Crystal & Case & Functional & Remark & Ea from the adsorbed reactant [eV] \\
\hline
PF₂(ads) → PF(ads) + F(ads) on the Rh(111) surface & - & optB88-vdW//rev-vdW-DF2 & the same calculation in rev-vdW-DF2 missed its lab check & 0.80 \\
the reaction Ru(EtCp)(dmpd)* → Ru(dmpd)* + (EtCp)* on Ru(0001) precovered with 10.1 H per nm² & 1.59 nm² cell, dmpd: 2,4-dimethylpentadienyl & optB88-vdW//rev-vdW-DF2 & the same calculation in rev-vdW-DF2 missed its lab check on clean surfaces' barriers; the layer rearranges into a higher form than its reference, and a lower one may exist; the search may have missed a lower arrangement of the layer; DFT didn't follow the whole path; the saddle is mainly another motion than the bond's breaking & 1.72 \\